Calculations on an O vacancy with added N near the interface of amorphous HfO2 on amorphous In3GaZn2O8 (0.5 Å into the amorphous In3GaZn2O8 from interface 2) with HISS (remark: one site in one model; the glass itself may hold the carrier; includes a wider rearrangement of the stack; the same calculation in HSE06 missed its lab check) yield a Fermi level above the amorphous In3GaZn2O8 VBM at which charge states +1 and -1 have equal formation energy of 2.79 eV.

Calculations on aluminum substituting for indium together with added hydrogen near the amorphous Al2O3/amorphous In3GaZn2O8 interface (2.3 Å into the amorphous In3GaZn2O8 from interface 1) with DFT-r2SCAN (remark: one site in one model; one charge is only metastable; the same calculation in HSE06 missed its lab check) yield a Fermi level above the amorphous In3GaZn2O8 VBM at which charge states +1 and 0 have equal formation energy of 4.83 eV and a Fermi level above the amorphous In3GaZn2O8 VBM at which charge states +1 and -1 have equal formation energy of 2.22 eV.